Simulation summary

Task: estimate the DFT (r2SCAN) result for the (100) face of LiSc<sub>2</sub>O<sub>3</sub> (No. 65) (remark: on (100), next to Sc).
Answer: barrier to splitting adsorbed H2 in r2SCAN 0.19 eV, barrier to splitting gaseous H2 in r2SCAN 0.062 eV, energy of H2's fragments side by side in r2SCAN -1.27 eV and transition-state energy for splitting H2 in r2SCAN 0.06 eV

Q: What does DFT (r2SCAN) give for the (11-20) face of TiVO<sub>3</sub> (No. 161) (remark: on (11−20), next to O and Ti)?
A: The barrier to splitting adsorbed H2 in r2SCAN is 0.70 eV, the barrier to splitting gaseous H2 in r2SCAN is 0.306 eV and the transition-state energy for splitting H2 in r2SCAN is 0.31 eV.

Task: estimate the DFT (r2SCAN) result for the (010) surface of HoTaO4 (P2/c) (remark: on (010), nearest to Ho and O).
Answer: barrier to splitting adsorbed H2 in r2SCAN 1.53 eV, barrier to splitting gaseous H2 in r2SCAN 1.41 eV and transition-state energy for splitting H2 in r2SCAN 1.41 eV

Q: What does DFT (r2SCAN) give for the (100) face of NdMg<sub>12</sub> (No. 139) (remark: on the NdMg4 side of (100), next to Nd)?
A: The barrier to splitting adsorbed H2 in r2SCAN is 0.24 eV, the barrier to splitting gaseous H2 in r2SCAN is 0.017 eV and the transition-state energy for splitting H2 in r2SCAN is 0.02 eV.